Simulation summary

r2SCAN on HSE06 geometries run on ordered Hf0.5Zr0.5O2 (Pc), pair made of a F dopant on an O site and a Sc dopant on a Hf site, polar orthorhombic phase, Hf and Zr in alternate (001) planes, charge -1, spin 1/2, on the O site with 2 Hf and 1 Zr at a mean 2.11 Å, about C1 symmetry, nucleus: Zr with 7 O at 2.02 to 2.30 Å, 3.52 Å from the atom with the most spin finished: net spin on the atom (in its Voronoi cell) = 0.007 electrons